Q: What does r2SCAN give for tetragonal Al5ZrTi2 [I4/mmm]?
A: The bulk modulus is 116 GPa.

Task: estimate the HSE06 result for rhombohedral Al2YSc2N5 [R3m].
Answer: electron effective mass 0.34 electron masses

Task: estimate the r2SCAN result for MgTa2O6 [Amm2] (remark: without LO-TO splitting).
Answer: highest zone-center phonon 975 cm⁻¹

Task: estimate the GW (G0W0 from r2SCAN) result for hexagonal BaBr2 (uniaxially strained by -1.5% along [1-100]).
Answer: computed smallest direct gap 6.097 eV

Task: estimate the PBEsol result for Ti4NbCo [P4/mmm].
Answer: lowest optical phonon at the zone centre (negative if imaginary) 83.81 cm⁻¹

Task: estimate the r2SCAN result for rhombohedral ThSrBr6 [R-3] (+2% (0001) biaxial strain).
Answer: volume 39 Å³ per atom

Task: estimate the PBEsol result for Ga2PbTe4 [C2/m].
Answer: mean distance from the Pb site to its 6 nearest neighbours 3.211 Å

Q: What does optB88-vdW give for rhombohedral Au2PtBa3As3 [R32]?
A: The volume is 28 Å³ per atom.

Task: estimate the WC result for trigonal Mg2SrN2 [P-3m1].
Answer: volume 14 Å³ per atom

Q: What does SevenNet-0 (machine-learned potential) give for tetragonal RhYSi [P4/nmm]?
A: The volume is 19 Å³ per atom.

Q: What does HSE06 give for Cd3Zn3SeTe5 [P3m1] (+3% uniaxial strain along [0001])?
A: The computed smallest direct gap is 1.032 eV, the energy relative to the unstrained cell is 6.106 meV/atom and the uniaxial stress, positive in tension is 2.113 GPa.

Task: estimate the PET-OMat-S (machine-learned potential) result for tetragonal Cd2PbBeS4 [I-42m] (remark: doubtful: the cell is unstable against strain in DFT).
Answer: elastic constant C11 83.44 GPa, elastic constant C12 50.16 GPa, elastic constant C13 46.66 GPa, elastic constant C33 46.86 GPa and elastic constant C44 21.41 GPa